At the PBEsol level, VW2Si6 (space group C2/m) shows a mean interatomic distance between silicon and its 10 nearest neighbouring atoms of 2.596 Å.

At the PBE level, monoclinic W<sub>2</sub>MoSiGe<sub>5</sub> (space group #5) shows a mean interatomic distance between silicon and its 10 nearest neighbouring atoms of 2.715 Å and a mean interatomic distance between germanium and its 10 nearest neighbouring atoms of 2.733 Å.

At the PBEsol level, monoclinic VW<sub>2</sub>SiGe<sub>5</sub> (space group #8) shows a mean interatomic distance between silicon and its 10 nearest neighbouring atoms of 2.663 Å and a mean interatomic distance between germanium and its 10 nearest neighbouring atoms of 2.691 Å.